[r2SCAN-D4//ωB97X-D3(BJ)] gas-phase dissociative ionization e⁻ + MoCp(CO)(NO) → MoCp(NO) + CO⁺ + 2 e⁻ (remark: not checked against measurements; the double hybrid and the other functionals disagree; a ground state's spin is unsure): thermochemical threshold E_th(0 K) = 16.18 eV
[r2SCAN-D4//ωB97X-D3(BJ)] gas-phase dissociative ionization e⁻ + GaCl2(Me-amd) → GaCl2⁺ + Me-amd + 2 e⁻, Me-amd: N,N'-dimethylacetamidinato (remark: not checked against measurements): thermochemical threshold E_th(0 K) = 12.17 eV